Computed values

Formula; Symmetry; System; Theory; Remark; Substitutional energy [eV]
tin(IV) nitride (Sn₃N₄); P31c; C_N (site 4 of 4), 1 in 16; SevenNet-0+D3(BJ) (machine-learned potential); -; 2.7
platinum palladium silicide PtPdSi; F4̄3m; Cu_Pd, 1 in 8; DFT (PBE); doubtful; 1.0
Ti3C2Ge; P63/mmc; In substituting for Ge, 1 in 8; MACE-MPA-0 (machine-learned potential); -; 0.7
InBP₂; P4̄m2; Sn_In, 1 in 8; PET-OMat-S (machine-learned potential); -; 0.6
GeSi₂O₆; C2; Ag_Si, 1 in 8; PET-OMat-S (machine-learned potential); -; 11.5
WMoS₂Te₂; P3m1; Ta_W, 1 in 4; rev-vdW-DF2; -; -1.0
orthorhombic Ag₃Sn; -; Pd_Ag (site 1 of 2), 1 in 24; DFT (PBEsol); -; -0.7
Ta2Mo2S5Te3; Cm; P substituting for S (site 3 of 5), 1 in 10; vdW-DF-C09; doubtful: it includes the strain energy of another functional's geometry; 2.3
Ga3Al2P3As2; Cm; S substituting for As (next to 3 Al and 1 Ga), 1 in 6; RPBE+D3; doubtful: it includes the strain energy of another functional's geometry; 0.2
titanium tin selenide TiSnSe₄; P2/m; Bi_Se (next to 1 Sn and 2 Ti), 1 in 16; DFT-LDA; -; 0.5
intermetallic AlCu; P6̄m2; Ge_Al, 1 in 18; DFT (PBE); doubtful; 0.8
Hf₂Sn₂S₇Te; Cm; Sc_Hf, 1 in 4; WC; doubtful: it includes the strain energy of another functional's geometry; 0.1